With r2SCAN+rVV10, we obtain for polar orthorhombic (Pca21) Hf₀.₅Zr₀.₅O₂ with Gd on 6.25% of the cation sites and compensating vacancies on 1.56% of the O sites (coherent with the (001) plane of the polar phase at 0% biaxial strain, in its own most stable orientation, one SQS supercell (Hf₁₅Zr₁₅Gd₂O₆₃)) a mean Bader net atomic charge on gadolinium of 2.20 e, a mean Bader net atomic charge on hafnium of 2.73 e, a mean Bader net atomic charge on zirconium of 2.69 e and a mean Bader net atomic charge on oxygen of -1.36 e.

With r2SCAN+rVV10, we obtain for polar orthorhombic (Pca21) ZrO₂ with Gd on 6.25% of the cation sites and compensating vacancies on 1.56% of the O sites (coherent with the (001) plane of the polar phase at -2% biaxial strain, in its own most stable orientation, one SQS supercell (Zr₃₀Gd₂O₆₃)) a mean Bader net atomic charge on gadolinium of 2.21 e, a mean Bader net atomic charge on zirconium of 2.68 e and a mean Bader net atomic charge on oxygen of -1.35 e.

Calculations on polar orthorhombic (Pca21) Hf₀.₅Zr₀.₅O₂ with Gd on 12.5% of the cation sites and compensating vacancies on 3.12% of the O sites ((111) film, equibiaxial strain -2%, one SQS realization, cell contents Hf₁₄Zr₁₄Gd₄O₆₂) with r2SCAN+rVV10 yield a mean Bader net atomic charge on gadolinium of 2.20 e, a mean Bader net atomic charge on hafnium of 2.72 e, a mean Bader net atomic charge on zirconium of 2.68 e and a mean Bader net atomic charge on oxygen of -1.36 e.

With r2SCAN+rVV10, we obtain for polar orthorhombic (Pca21) HfO2 with Gd on 6.25% of the cation sites and compensating vacancies on 1.56% of the O sites ((001) film at -2% biaxial strain, one quasi-random Hf30Gd2O63 cell) a mean Bader net atomic charge on gadolinium of 2.19 e, a mean Bader net atomic charge on hafnium of 2.72 e and a mean Bader net atomic charge on oxygen of -1.36 e.